Q: What does GGA-PBEsol give for orthorhombic KLiHfN2 (Pmm2, orthorhombic)?
A: The calculated largest spacing between adjacent energy levels near the Fermi level is 1.731 eV and the calculated occupied-unoccupied gap is 1.731 eV.

Task: estimate the mBJ result for Zn substituting for Cu (site 1 of 3) in Cu10Hg2Sb4S13 (I-42m) (1 in 10).
Answer: calculated largest spacing between adjacent energy levels near the Fermi level 0.324 eV and calculated occupied-unoccupied gap 0.000 eV

Q: What does PBE+D3(BJ) give for a neutral vacant Se site in antifluorite dilithium selenide (48-atom cell)?
A: The calculated largest spacing between adjacent energy levels near the Fermi level is 1.573 eV and the calculated occupied-unoccupied gap is 1.234 eV.

Task: estimate the LAK result for neutral S on the Se site in trigonal ZrSSe (P3m1, trigonal) (27-atom cell).
Answer: calculated largest spacing between adjacent energy levels near the Fermi level 1.035 eV and calculated occupied-unoccupied gap 1.035 eV
In experiments on ZrSSe (P-3m1), the band gap is 1.46 eV (single crystal, n-type, approximate).